Calculated properties

## α-cristobalite SiO2(101) with 2.4 OSiMe3 and 2.4 OH per nm², loss peak (mostly the O-H stretch of OH bonded to Si) in the infrared difference spectrum (after less before, reacting groups only, field normal to the surface, 20 cm-1 line width) of the step O-H* + SiMe3(NMe2) → O-SiMe3* + HNMe2, 1.6 nm² cell
r2SCAN+rVV10 results
remark: not checked against measurements; one of several forms of this termination; the product may have lower forms
infrared intensity lost (per cell, as that of one line of the same height): 4.8 km/mol

## adsorbate-free Mo(110), loss peak (mostly the umbrella of CH3 bonded to Si) in the infrared difference spectrum (after less before, reacting groups only, field normal to the surface, 20 cm-1 line width) of the step F* + SiMe3* → SiMe3F (earlier: SiMe3F dissociates at its bond to F), lateral cell size 1.1 nm²
r2SCAN+rVV10 results
remark: not checked against measurements; the product may have lower forms
infrared intensity lost (per cell, as that of one line of the same height): 2.1 km/mol

## adsorbate-free Rh(111), loss peak (mostly the umbrella of CH3 bonded to Al) in the infrared difference spectrum (after less before, reacting groups only, field normal to the surface, 20 cm-1 line width) of the step Cl* + AlMe2* → AlMe2Cl (earlier: AlMe2Cl monomer dissociates at its bond to Cl), lateral cell size 1.0 nm²
r2SCAN+rVV10 results
remark: not checked against measurements; the product may have lower forms
infrared intensity lost (per cell, as that of one line of the same height): 5.4 km/mol

## amorphous InGaZnO₄ surface with 6.9 OH groups per nm², loss peak (mostly the rock of CH3 bonded to C) in the infrared difference spectrum (after less before, reacting groups only, field normal to the surface, 20 cm-1 line width) of the step O-AlMe(OiPr)* + H2O → O-Al(OH)(OiPr)* + CH4 (earlier: AlMe2(OiPr) monomer binds at O-H and loses Me as CH4), lateral cell size 1.2 nm²
r2SCAN+rVV10 results
remark: not checked against measurements; one small patch, and a learned potential made the glass; the product may have lower forms
infrared intensity lost (per cell, as that of one line of the same height): 2.9 km/mol

## hydroxylated monoclinic ZrO2(001), with 7.5 bridging OH per nm², loss peak (mostly the bend of OH bonded to two Zr) in the infrared difference spectrum (after less before, reacting groups only, field normal to the surface, 20 cm-1 line width) of the step O-H* + SiMe3(NMe2) → O-SiMe3* + HNMe2, 1.1 nm² cell
r2SCAN+rVV10 results
remark: not checked against measurements; the product may have lower forms
infrared intensity lost (per cell, as that of one line of the same height): 4.3 km/mol